r2SCAN meta-GGA predicts that V2CrGe6 (C222) has a Js of 0.18 T and a spin polarization at EF of -48 %. r2SCAN meta-GGA gives V2MoMn3 (P4/mmm) a Js of 0.29 T and a spin polarization at EF of 22 %. r2SCAN meta-GGA gives SrRuO4Cl (P-1) a Js of 0.088 T. r2SCAN meta-GGA gives Ac5Am (Cmmm) a Js of 0.35 T and a spin polarization at EF of 27 %. r2SCAN meta-GGA predicts that ZrRuRhSn (F-43m) has a Js of 0.17 T and a spin polarization at EF of 96 %. r2SCAN meta-GGA gives Ti3Sn (Pm-3m) a Js of 0.63 T and a spin polarization at EF of -54 %. r2SCAN meta-GGA gives LiSr3In2 (P-3m1) a Js of 0.003 T and a spin polarization at EF of -16 %. r2SCAN meta-GGA predicts that Eu3ThAl8 (R3m) has a Js of 0.33 T and a spin polarization at EF of 4 %. r2SCAN meta-GGA predicts that Nb3Fe8Ga (R3m) has a Js of 1.16 T and a spin polarization at EF of 26 %. r2SCAN meta-GGA predicts that Sc3Co5B2 (P4/mbm) has a Js of 0.021 T and a spin polarization at EF of -2 %. r2SCAN meta-GGA gives NaCuZr2F11 (P-1) a Js of 0.056 T. r2SCAN meta-GGA predicts that Sc7Fe2Te2 (Imm2) has a Js of 0.058 T and a spin polarization at EF of -10 %. r2SCAN meta-GGA gives MgNi2Pd8 (P-1) a Js of 0.25 T and a spin polarization at EF of -51 %. r2SCAN meta-GGA gives Fe4Ni7Ir (P-1) a Js of 1.48 T and a spin polarization at EF of -61 %. r2SCAN meta-GGA predicts that V2CrFe (Fm-3m) has a Js of 0.13 T and a spin polarization at EF of 14 %. r²SCAN+rVV10 predicts that EuAl2Se2S2 (Cccm) has a Js of 0.48 T. r2SCAN meta-GGA predicts that AgCuSbO4 (Imma) has a Js of 0.13 T. r²SCAN+U gives Fr2LiCr3F12 (R-3m) a Js of 0.38 T. r2SCAN meta-GGA gives MgWFe4 (F-43m) a Js of 1.16 T and a spin polarization at EF of 26 %. r2SCAN meta-GGA predicts that Ni9CuSb2 (P4/mmm) has a Js of 0.12 T and a spin polarization at EF of -50 %. r2SCAN meta-GGA predicts that ScTa4Ru5 (P4/mmm) has a Js of 0.10 T and a spin polarization at EF of 59 %. r²SCAN+U gives MgNiTiO(PO4)2 (Pnma) a Js of 0.14 T. r²SCAN+rVV10 gives Pd2CrTe6 (C2/m) a Js of 0.13 T and a spin polarization at EF of 21 %. r2SCAN meta-GGA gives Ti6FeGa2 (P-62m) a Js of 0.10 T and a spin polarization at EF of -4 %.